{"compound": "gaseous ZrEtCl2", "system": "name: dichloro(ethyl)zirconium", "method": "r2SCAN-D4//ωB97X-D3(BJ)", "remark": "not checked against measurements", "vertical ionization energy [eV]": 6.87, "first adiabatic ionization energy [eV]": 6.76, "electron affinity at the fixed neutral geometry [eV]": 0.44}
{"compound": "gaseous SiHMe3", "system": "name: trimethylsilane", "method": "PBE0-D3(BJ)//ωB97X-D3(BJ)", "remark": "not checked against measurements", "vertical ionization energy [eV]": 10.48, "first adiabatic ionization energy [eV]": 9.49}
{"compound": "gaseous GeH(NH2)", "system": "name: amidohydridogermanium", "method": "B2GP-PLYP-D3(BJ)//ωB97X-D3(BJ)", "remark": "not checked against measurements", "vertical ionization energy [eV]": 9.03, "first adiabatic ionization energy [eV]": 8.65, "AEA [eV]": 0.10, "VDE of the anion [eV]": 0.35}
{"compound": "gaseous MoCl4(OiPr)", "system": "name: tetrachloro(isopropoxo)molybdenum", "method": "ωB97M-V//ωB97X-D3(BJ)", "remark": "not checked against measurements; far from the other functionals", "vertical ionization energy [eV]": 9.02}
{"compound": "gaseous HfI", "system": "name: hafnium monoiodide", "method": "ωB97M-V//ωB97X-D3(BJ)", "remark": "not checked against measurements; includes a large, rough spin-orbit shift; spin-contaminated", "vertical ionization energy [eV]": 6.91, "first adiabatic ionization energy [eV]": 6.84}
{"compound": "gaseous ZnH(NEtMe)", "system": "name: (ethylmethylamido)hydridozinc", "method": "B2GP-PLYP-D3(BJ)//ωB97X-D3(BJ)", "remark": "not checked against measurements", "vertical ionization energy [eV]": 7.66, "first adiabatic ionization energy [eV]": 7.46}
{"compound": "gaseous BCl(OMe)", "system": "name: chloro(methoxo)boron", "method": "ωB97M-V//ωB97X-D3(BJ)", "remark": "not checked against measurements", "vertical ionization energy [eV]": 8.21, "first adiabatic ionization energy [eV]": 6.44, "electron affinity at the fixed neutral geometry [eV]": 0.47, "AEA [eV]": 1.01, "VDE of the anion [eV]": 1.67}
{"compound": "gaseous WH2F4", "system": "name: tetrafluorodihydridotungsten", "method": "ωB97M-V//ωB97X-D3(BJ)", "remark": "not checked against measurements", "vertical ionization energy [eV]": 11.99, "AIE (cation rearranges) [eV]": 8.76, "electron affinity at the fixed neutral geometry [eV]": 2.09, "AEA [eV]": 2.65, "VDE of the anion [eV]": 3.21}
{"compound": "gaseous VO(OiPr)3", "system": "name: triisopropoxooxovanadium", "method": "ωB97M-V//ωB97X-D3(BJ)", "remark": "not checked against measurements", "vertical ionization energy [eV]": 9.60, "first adiabatic ionization energy [eV]": 9.05, "electron affinity at the fixed neutral geometry [eV]": 0.54, "AEA [eV]": 1.69, "VDE of the anion [eV]": 2.74}
{"compound": "gaseous CoBr", "system": "name: cobalt monobromide", "method": "PBE0-D3(BJ)//ωB97X-D3(BJ)", "remark": "not checked against measurements; not a one-electron transition, so may not be a spectrum's first strong band", "vertical ionization energy [eV]": 8.48}
{"compound": "gaseous Sb(vinyl)2", "system": "name: divinylantimony", "method": "PBE0-D3(BJ)//ωB97X-D3(BJ)", "remark": "not checked against measurements", "vertical ionization energy [eV]": 7.20, "first adiabatic ionization energy [eV]": 7.19, "electron affinity at the fixed neutral geometry [eV]": 1.18, "AEA [eV]": 1.31, "VDE of the anion [eV]": 1.30}
{"compound": "gaseous SiMe3(NMe2)", "system": "name: (dimethylamino)trimethylsilane (DMATMS)", "method": "ωB97M-V//ωB97X-D3(BJ)", "remark": "not checked against measurements", "vertical ionization energy [eV]": 8.06, "first adiabatic ionization energy [eV]": 7.52}